First-principles data

CoFeNb10 (space group I4/mmm, #139) by DFT (PBEsol) => D(E) averaged from about 0.4 eV below to about 0.4 eV above E_F 1.052 states/eV per atom, spin polarization near the Fermi level 1.77 %, highest spin magnetic moment among all atomic sites 0.734 μ_B
In3Cu4Ag (space group P3m1, #156) by r2SCAN meta-GGA (remark: doubtful) => D(E) averaged from about 0.2 eV below to about 0.2 eV above E_F 0.315 states/eV per atom